{"formula": "W_Hf defect near the amorphous HfO2/1L WSe2 interface", "case": "layer: amorphous HfO2, distance from interface 1: 2.7 Å, bonded atoms: 7 O", "xc": "HSE06+D3(BJ)", "remark": "one site in one model; this method missed its lab check", "isotropic hyperfine coupling constant A_iso of the 183W nucleus with the most spin density, charge state 0 [MHz]": -49.3}